Computed values

| Compound | Space group | Case | Theory | Remark | Result |
|---|---|---|---|---|---|
| Rh4NiZn | C2/m | (010)-oriented surface, 3.9 Å film | LDA | - | spin polarisation near the Fermi level -11.98 %; largest spin moment on one atom 0.392 μB |
| NbFeNiGa | I-4m2 | Fe_Nb×, 32-atom cell | mBEEF | - | spin polarisation near the Fermi level 9.09 %; largest spin moment on one atom 2.728 μB |
| In3Te4 | R-3m | Gd_In (site 1 of 2), 1 in 12 | r2SCAN+D3(BJ) | - | spin polarisation near the Fermi level 3.13 %; net spin moment of the cell 7.197 μB; largest spin moment on one atom 7.064 μB |
| CoNi3Cu2 | P4mm | (110)-oriented surface, 3.5 Å film | PBEsol | doubtful | spin polarisation near the Fermi level -68.18 % |
| FePd3Cu | Cmcm | (100)-oriented surface, 3.9 Å film | HISS | doubtful | spin polarisation near the Fermi level 0.87 % |
| TaCo3 | I4/mmm | Pd substituting for Co (site 3 of 3), 1 in 24 | r2SCAN+rVV10 | - | spin polarisation near the Fermi level -63.52 %; largest spin moment on one atom 1.269 μB |
| Fe2CoNi3 | Cmmm | (010)-oriented surface, 5.2 Å film | r2SCAN | doubtful | spin polarisation near the Fermi level -72.65 % |
| NiCu3Al2 | P3m1 | Zn substituting for Al (site 1 of 4), 8.33% Zn | r2SCAN | - | spin polarisation near the Fermi level -16.91 %; largest spin moment on one atom 0.545 μB |
| Pt4In7Fe | Fd-3m | far pair | HSE06 | doubtful | spin polarisation near the Fermi level -15.67 % |
| FeSb2O6 | P4_2/mnm | (100)-oriented surface, 7.0 Å film | LDA | doubtful | spin polarisation near the Fermi level -61.09 % |
| Co5NiAl6 | Immm | - | v2-sregTM | - | spin polarisation near the Fermi level 37.92 %; largest spin moment on one atom 0.455 μB |
| SrAuBi2 | - | slab cut parallel to the (100) plane, about 7 Å thick (on the ordered crystal's own axes), with Eu for the outermost Sr | r2SCAN | - | spin polarisation near the Fermi level 9.41 %; largest spin moment on one atom 6.517 μB |
| YMnCrSi2 | I-4m2 | - | PBEsol | doubtful: the result may have an error that comes from the set-up or the analysis | spin polarisation near the Fermi level 12.80 % |
| MnCoGe | P6_3/mmc | (11-20)-oriented surface, 6.0 Å film | PBEsol | doubtful | spin polarisation near the Fermi level -15.30 % |
| Heusler TaCo2Al | - | - | HSE06 | doubtful | spin polarisation near the Fermi level 76.86 % |
| V3S4 | P63/m | Mn substituting for V, 1 in 12 | r2SCAN | doubtful | spin polarisation near the Fermi level 0.94 %; net spin moment of the cell 2.388 μB; largest spin moment on one atom 4.025 μB |
| CuO | I4/m | Fe_Cu, 1 in 16 | HSE06 | - | spin polarisation near the Fermi level -7.18 %; net spin moment of the cell 3.784 μB; largest spin moment on one atom 4.010 μB |
| Sr2NiCuSb2 | P-6m2 | Co_Ni, 1 in 4 | PBEsol | - | spin polarisation near the Fermi level -20.95 %; net spin moment of the cell 1.36 μB; largest spin moment on one atom 1.161 μB |
| Sc6IrCo5 | Cmmm | (010)-oriented surface, 19.7 Å film | r2SCAN | doubtful | spin polarisation near the Fermi level -10.09 % |
| CoAg3Cu2 | P3m1 | (11-20)-oriented surface, 5.4 Å film | HSE06 | doubtful | spin polarisation near the Fermi level -7.12 % |
| NaCl-type GdP | - | (110)-oriented surface, 10.0 Å film | LDA | doubtful | spin polarisation near the Fermi level 17.45 % |
| Sc3Ir2Co | P-3m1 | Zr substituting for Sc (next to 1 Co and 7 Ir), 5.56% Zr | r2SCAN | doubtful: the average over energy may be far from the value at the Fermi level itself, and can even change the other way | spin polarisation near the Fermi level 23.25 % |
| Fe3Co4Al | P4/mmm | Cd_Al, 1 in 4 | r2SCAN | doubtful | spin polarisation near the Fermi level 7.29 % |
| ordered MnAs0.5Sb0.5 | P-6m2 | (11-20)-oriented surface, 3.7 Å film | PBEsol | doubtful | spin polarisation near the Fermi level -25.33 % |